We ran r2SCAN+D3(BJ) on a neutral Ga interstitial (Ga_{i}) in tetragonal In3GaN4 [I-42m] (32 atoms per supercell, pure elements as reference) and found that its ΔEf is 5.65 eV.

We ran PET-OMAD-S (machine-learned potential) on a neutral Ge-site vacancy (V_{Ge}) in orthorhombic Ca2Pt2Ge [Fdd2] (30 atoms per supercell, pure elements as reference) and found that its ΔEf is 2.27 eV.

We ran hybrid DFT (HSE06) on a neutral interstitial Cu atom (Cu_{i}) in orthorhombic Y2ScN3 [Cmc21] (36 atoms per supercell, pure elements as reference) (remark: doubtful: it includes the strain energy of another functional's geometry) and found that its ΔEf is 3.03 eV.

We ran DFT (r2SCAN) on a neutral Zn vacancy in MgCd2ZnO4 [P2/m] (32-atom cell, from the pure elements) and found that its ΔEf is 5.05 eV.

We ran MACE-MPA-0+D3(BJ) (machine-learned potential) on a neutral Se-site vacancy (V_{Se}) (site 3 of 4) in trigonal HfPt2S2Se4 [P3m1] (36 atoms per supercell, pure elements as reference) and found that its ΔEf is 2.00 eV.

We ran DFT-PBEsol on a neutral Cs-site vacancy (V_{Cs}) (site 1 of 2) in rhombohedral Cs2Sn2O3 [R-3m] (28 atoms per supercell, pure elements as reference) and found that its ΔEf is 2.72 eV.

When a neutral Au-on-Ag antisite defect (Au_{Ag}) (next to 6 Ag and 6 In) in trigonal Au3Ag5In4 [P3m1] (48 atoms per supercell, pure elements as reference) is calculated with DFT-PBEsol, the ΔEf is -0.23 eV.

We ran HSE06+D3(BJ) on a neutral Sb interstitial (Sb_{i}) in trigonal Bi4Sb2SeTe8 [P3m1] (45 atoms per supercell, pure elements as reference) (remark: doubtful: it includes the strain energy of another functional's geometry) and found that its ΔEf is 2.01 eV.

We ran DFT (r2SCAN) on a neutral W-on-Te antisite defect (W_{Te}) (site 3 of 3) in monoclinic WMo3Se5Te3 [Pm] (24 atoms per supercell, pure elements as reference) (remark: doubtful: it includes the strain energy of another functional's geometry) and found that its ΔEf is 5.04 eV.

We ran DFT (r2SCAN) on a neutral N-on-Ga antisite defect (N_{Ga}) (site 1 of 3) in monoclinic Ga3Al3NAs5 [Pm] (24 atoms per supercell, pure elements as reference) and found that its ΔEf is 4.31 eV.

When a neutral Hg-site vacancy (V_{Hg}) (site 1 of 2) in trigonal CdHgZnSe3 [P3m1] (36 atoms per supercell, pure elements as reference) is calculated with DFT (r2SCAN), the ΔEf is 2.16 eV.

When a neutral Te-on-Hf antisite defect (Te_{Hf}) in monoclinic HfTiSe3Te [P21/m] (24 atoms per supercell, pure elements as reference) is calculated with rVV10, the ΔEf is 4.01 eV.

When a neutral Ba-on-K antisite defect (Ba_{K}) in rhombohedral K2BaMo2O8 [R-3m] (26 atoms per supercell, pure elements as reference) is calculated with DFT (r2SCAN), the ΔEf is -0.86 eV.

We ran r2SCAN+rVV10 on a neutral O-site vacancy (V_{O}) (site 3 of 3) in triclinic Cs3MnO3 [P1] (28 atoms per supercell, pure elements as reference) (remark: doubtful: it includes the strain energy of another functional's geometry) and found that its ΔEf is 4.44 eV.

We ran DFT (r2SCAN) on a neutral interstitial H atom (H_{i}) in orthorhombic CsNa2P [Pmmn] (32 atoms per supercell, pure elements as reference) and found that its ΔEf is 0.55 eV.

When a neutral In vacancy (site 2 of 2) in Sc3In2Al3N8 [P3m1] (48-atom cell, from the pure elements) is calculated with hybrid DFT (HSE06) (remark: doubtful: it includes the strain energy of another functional's geometry), the ΔEf is 6.27 eV.

When a neutral interstitial H atom (H_{i}) in orthorhombic RbO4Br [Pnma] (48 atoms per supercell, pure elements as reference) is calculated with rev-vdW-DF2 (remark: doubtful: it includes the strain energy of another functional's geometry), the ΔEf is -0.73 eV.

We ran hybrid DFT (HSE06) on a neutral Sn interstitial in Zr6PdSn2 [P31m] (27-atom cell, from the pure elements) (remark: doubtful: it includes the strain energy of another functional's geometry) and found that its ΔEf is 1.12 eV.

We ran OFR2 on a neutral C-site vacancy (V_{C}) in hexagonal Zr2AuC [P63/mmc] (32 atoms per supercell, pure elements as reference) (remark: doubtful: it includes the strain energy of another functional's geometry) and found that its ΔEf is 2.55 eV.

When a neutral I-site vacancy (V_{I}) (5-fold site) in tetragonal rubidium hexaiodopalladate (Rb2PdI6) [I4/m] (36 atoms per supercell, pure elements as reference) is calculated with vdW-DF-cx (remark: doubtful: it includes the strain energy of another functional's geometry), the ΔEf is 1.51 eV.

When a neutral Co vacancy in IrCoCu2Al6 [P3m1] (40-atom cell, from the pure elements) is calculated with MACE-MPA-0 (machine-learned potential), the ΔEf is 1.86 eV.

We ran vdW-DF3-opt2 on a neutral Sn-site vacancy (V_{Sn}) (site 1 of 2) in tetragonal HfZrSn2S8 [I-4m2] (24 atoms per supercell, pure elements as reference) (remark: doubtful: it includes the strain energy of another functional's geometry) and found that its ΔEf is 3.35 eV.

We ran DFT (r2SCAN) on a neutral La-on-Y antisite defect (La_{Y}) (site 1 of 2) in tetragonal LaY3Pd12 [P4/mmm] (32 atoms per supercell, pure elements as reference) and found that its ΔEf is 0.27 eV.

We ran DFT-PBEsol on a neutral Nb-site vacancy (V_{Nb}) in Heusler NbCo2Al [Fm-3m] (32 atoms per supercell, pure elements as reference) and found that its ΔEf is 2.83 eV.